Computed values

- amorphous In-Ga-Zn oxide (In:Ga:Zn = 1:1:2), O atom (bonded to 1 Ga and 3 Zn; 3.00 Å from the defect) at interstitial H (charge -1; as a hydroxyl; nearest metals Zn at 2.5 Å, In at 2.6 Å, Zn at 2.6 Å, Zn at 2.9 Å and Zn at 3.0 Å): r2SCAN (remark: not checked against measurements; a learned potential made the glass; it may ionize in a larger cell; metals trap two of the electrons, and in HSE06 such forms are almost never as stable as charge +1; includes a lasting rearrangement of the glass; without the cell's charged background, about 0.2 eV higher per unit of positive charge; with the core hole its sign may differ) initial-state O 1s binding-energy shift (relative to its element's mean in the defect-free film) -0.08 eV, initial-state O 1s binding-energy shift (relative to the same atom without the defect) 0.09 eV
- In-Ga-Zn oxide (amorphous, 1:1:4 metal atomic ratio), O atom (bonded to 1 In, 1 Ga and 1 Zn; 3.78 Å from the defect) at interstitial H (charge -1; as a hydroxyl; nearest metals Zn at 2.4 Å, Zn at 2.4 Å, Ga at 3.1 Å, In at 3.4 Å and Ga at 3.4 Å): HSE06 on r2SCAN geometries (remark: such values missed their lab check; a learned potential made the glass; metals trap two of the electrons, and in HSE06 such forms are almost never as stable as charge +1) quadrupole coupling C_Q of ¹⁷O 5.33 MHz